{"compound": "Ag2AlBS4(102)", "space_group": "#82", "system": "outermost layer 2 S, subsurface Ag2AlBS, from the bulk band edges", "method": "HSE06", "ionisation energy [eV]": 6.62}
{"compound": "zinc-blende AlP", "space_group": "F-43m", "system": "(110) surface, ending in AlP over AlP", "method": "r2SCAN", "energy of the lowest unoccupied surface state below the CBM [eV]": 0.40, "average surface stress (f_xx + f_yy)/2 (positive in tension) [N/m]": 0.6}
{"compound": "triclinic B2Mg2O5", "system": "Mg vacancy, site 2i at 0.27 0.63 0.9", "method": "r2SCAN with HSE06 band edges", "remark": "further charges may be stable", "N_unpaired (q = -1)": 1, "N_unpaired (q = -2)": 0.00}
{"compound": "CaPd2P2", "space_group": "I4/mmm", "system": "dilute Sn solute", "method": "r2SCAN", "remark": "it replaces P; with a chemical potential of -0.46 eV for the replaced atom", "heat of solution ΔH_sol from the pure element [eV]": 0.57}
{"compound": "Ba2P6O17", "space_group": "P21", "system": "(001) surface, ending in half a plane of O over O, half a plane of P, O, O, half a plane of O and O, from the bulk band edges", "method": "HSE06", "ionisation energy [eV]": 9.54}
{"compound": "CdMgSeTe", "space_group": "#160", "system": "Cd vacancy, in the growth that favours it most", "method": "r2SCAN+rVV10 with HSE06 band edges", "remark": "further charges may be stable", "ΔE_f(q = +2) with the Fermi energy at the VBM [eV]": 1.73, "ΔE_f(q = -1) with the Fermi energy at the VBM [eV]": 1.83, "ΔE_f(q = -2) with the Fermi energy at the VBM [eV]": 2.90}
{"compound": "Na3NpI7", "space_group": "Cm", "method": "r2SCAN+rVV10", "formation energy per atom [eV atom⁻¹]": -1.25}
{"compound": "Al5O12Y3 garnet", "system": "Si atom occupying an Al lattice site, site 24d at 0.38 0 0.25, in the growth that favours it most", "method": "r2SCAN with HSE06 band edges", "remark": "further charges may be stable", "ΔE_f(q = +1) with the Fermi energy at the VBM [eV]": -4.43}
{"compound": "Ag2AlInTe4", "space_group": "#82", "system": "N atom occupying a Te lattice site", "method": "r2SCAN+rVV10 with HSE06 band edges", "acceptor level (0/-) above E_v [eV]": 0.05, "acceptor level (0/-) below E_c [eV]": 1.48}
{"compound": "BiSbTe3", "space_group": "#160", "method": "r2SCAN+rVV10", "minimum antimony–tellurium bond distance d_min [Å]": 3.01, "minimum bismuth–tellurium bond distance d_min [Å]": 3.05}
{"compound": "Ti(Te0.738Se0.262)2", "space_group": "#164", "system": "random substitutional alloy", "method": "r2SCAN+rVV10", "alloy mixing energy E_mix [meV atom⁻¹]": 6.1, "symmetric Margules parameter W [eV per shared site]": 0.047, "mass per unit volume [g/cm^3]": 5.87, "excess volume relative to Vegard's law [%]": 1.2}
{"compound": "α-O4SZn", "system": "Cl atom occupying an O lattice site, site 4c at 0.13 0.25 0.77, in the growth that favours it most", "method": "r2SCAN with HSE06 band edges", "remark": "By its imaginary polar vibration the perfect crystal would distort at 0 K, and these numbers are for the undistorted form", "ΔE_f(q = +1) with the Fermi energy at the VBM [eV]": -0.88, "ΔE_f(q = 0) with the Fermi energy at the VBM [eV]": 2.81, "ΔE_f(q = -1) with the Fermi energy at the VBM [eV]": 5.57}
{"compound": "KZn2(BO3)Cl2", "space_group": "R32", "system": "Zn vacancy, in the growth that favours it most", "method": "r2SCAN with HSE06 band edges", "remark": "further charges may be stable", "ΔE_f(q = 0) with the Fermi energy at the VBM [eV]": 4.09, "ΔE_f(q = -1) with the Fermi energy at the VBM [eV]": 5.50, "ΔE_f(q = -2) with the Fermi energy at the VBM [eV]": 8.19}
{"compound": "CFK3O3(0001)", "space_group": "#167", "system": "outermost layer half a layer of F, subsurface K3CO3, from the bulk band edges", "method": "r2SCAN", "ionisation energy [eV]": 4.72}
{"compound": "Bi3O6Sc", "space_group": "#148", "system": "hole trapped by its own lattice distortion", "method": "r2SCAN", "polaron self-trapping energy [eV]": 0.35, "height of the level above the top of the valence band [eV]": 1.15, "structural distortion energy ΔE_dist [eV]": 0.80, "hopping barrier [eV]": 0.12}
{"compound": "palmierite-type Ba3Nb2O8(0001)", "system": "outermost layer Ba, subsurface 3 O, from the bulk band edges", "method": "r2SCAN", "electron affinity χ [eV]": -0.53}
{"compound": "CaSc2TiO6", "space_group": "R3", "system": "Sc on Ti's site", "method": "r2SCAN with HSE06 band edges", "remark": "further charges may be stable", "acceptor level (0/-) above E_v [eV]": 0.97, "acceptor level (0/-) below E_c [eV]": 4.24}
{"compound": "NiMgV2O7", "space_group": "#14", "system": "random substitutional alloy", "method": "HSE06", "calculated E_gap [eV]": 4.12}
{"compound": "B0.969Ga0.031P", "space_group": "#216", "system": "random substitutional alloy", "method": "HSE06", "calculated E_gap [eV]": 1.92}
{"compound": "O9S2Zn3", "space_group": "#11", "system": "O self-interstitial", "method": "DD-RSH-CAM", "double donor level (2+/+) above E_v [eV]": 1.34, "double donor level (2+/+) below E_c [eV]": 7.00, "donor level (+/0) above E_v [eV]": 2.59, "donor level (+/0) below E_c [eV]": 5.75, "transition level (0/2-) above E_v [eV]": 5.09, "transition level (0/2-) below E_c [eV]": 3.25}
{"compound": "Ag3AsS4", "space_group": "#31", "system": "Er atom occupying an Ag lattice site, site 2a at 0 0.15 0, in the growth that favours it most", "method": "r2SCAN with HSE06 band edges", "remark": "further charges may be stable", "formation energy (E_F = E_g/2) [eV]": 1.86}
{"compound": "zircon-type O4SiZr", "system": "defect pair of a N atom occupying an O lattice site and an Al atom occupying a Si lattice site", "method": "HSE06", "remark": "the host may rearrange around N_O(+4)", "pairing energy for (Al(Si)-N(O))••• from Al(Si)′ + N(O)•••• (positive if bound) [eV]": 3.82}
{"compound": "Pb0.622Mg0.378Se", "space_group": "#225", "system": "random substitutional alloy", "method": "r2SCAN+rVV10", "average volume per atom [Å³ per atom]": 25.9}
{"compound": "Se8Sn3Te", "space_group": "#166", "method": "r2SCAN+rVV10 with HSE06 band edges", "p-type Fermi-level pinning energy relative to the valence band maximum [eV]": -0.30, "n-type Fermi-level limit below the conduction band edge [eV]": -0.85}
{"compound": "Rb2KBiF6", "space_group": "Fm-3m", "system": "(100) surface, ending in KBiF4 over F, from the bulk band edges", "method": "r2SCAN", "electron affinity χ [eV]": -0.91}
{"compound": "chalcopyrite AgGaTe2", "system": "neutral Ag vacancy, Ag-rich", "method": "r2SCAN+rVV10", "formation energy E_f [eV]": 0.35}
{"compound": "Co2GeO4", "space_group": "R-3m", "system": "(01-12) surface, ending in Ge over Co2O4, from the bulk band edges", "method": "r2SCAN+U", "electron affinity χ [eV]": 3.00}
{"compound": "La6Mg23C", "space_group": "Fm-3m", "system": "(110) surface, ending in half a plane of Mg over 2 La and, on the other side, ending in half a plane of Mg over La2Mg11C", "method": "r2SCAN", "mean specific surface energy [J/m^2]": 0.89, "tensile surface stress averaged over both faces and all in-plane directions [N/m]": 0.5}
{"compound": "CaPdSi", "space_group": "#14", "system": "isolated Ga solute atom", "method": "r2SCAN", "remark": "it replaces Si", "dissolution enthalpy under solute-saturated conditions [eV]": 0.00, "relaxation volume ΔV_rel [Å³ per solute atom]": 3.2}
{"compound": "chalcopyrite MgP2Sn", "system": "Li atom occupying a Mg lattice site", "method": "r2SCAN with HSE06 band edges", "acceptor level (0/-) above E_v [eV]": 0.09, "acceptor level (0/-) below E_c [eV]": 2.00}
{"compound": "LaPSSr(11-20)", "space_group": "#160", "system": "outermost layer LaPSSr, subsurface LaPSSr", "method": "r2SCAN+rVV10", "surface energy per unit area [J/m^2]": 1.19}
{"compound": "Ba4InIrO8(010)", "space_group": "#65", "system": "outermost layer O, subsurface Ba2O", "method": "r2SCAN", "surface energy per unit area [J/m^2]": 0.51}